Calculated properties

Task: estimate the DFT (LDA) result for the (100) surface of WMo5 in P2/m (10.8 Å film).
Answer: density of electronic states g(E) within roughly 0.2 eV on either side of the Fermi level 0.610 states/eV per atom

Task: estimate the DFT (LDA) result for CsKNaAlH6 in F-43m.
Answer: polycrystalline longitudinal elastic wave velocity v_l 4.572 km s⁻¹, shear sound speed (polycrystalline) 2.591 km s⁻¹ and Debye temperature from elastic constants 363.8 K